Simulation summary

HSE06 run on Pd6SnSb2 [P-62m], (10-10) surface, 12.9 Å film finished: electronic density of states near the Fermi level (within about 0.2 eV) = 0.300 states/eV per atom
HSE06 run on Pt2Te [P63/mmc, no. 194], (10-10) slab, 13.5 Å thick (remark: doubtful) finished: electronic density of states near the Fermi level (within about 0.2 eV) = 0.441 states/eV per atom